PBEsol on rescaled r2SCAN geometries gives brittle cleavage along a (100) sheet of Cr solutes occupying Cu lattice sites in Cu (space group Fm-3m) (3.92 Cr atoms/nm² (1 per 4 primitive surface cells), charge-neutral supercell, cleaved between atomic layers 1.79 Å apart) (remark: not checked against measurements) a change in the rigid work of separation per Cr atom (from the pure crystal's) of 0.16 eV, a peak traction (in rigid separation, estimated at r2SCAN's peak opening) of 25.1 GPa and a relative change in the peak traction (from the pure crystal's, estimated at r2SCAN's peak opening) of 0.8 %.